DFT results

Compound, Space group, System, Theory, Remark, Isotropic ¹³⁹La hyperfine coupling a [MHz], Axial ¹³⁹La hyperfine coupling b (A∥ = a + 2b) [MHz]
hexagonal La2O3, P-3m1, "nitrogen–hydrogen complex (N_O–H_i), charge -1, spin 1/2, on the O site with 6 La at a mean 2.73 Å, about C3v symmetry, nucleus: La with 7 O at 2.33 to 2.75 Å, 5.87 Å from the atom with the most spin, mean of 3 alike", PBEsol on HSE06 geometries, "hardly checked against measurements for such a metal; this charge is never the stable one; the orbital term is left out, and may be large; the isotropic part lacks core polarization", 12.1, -0.24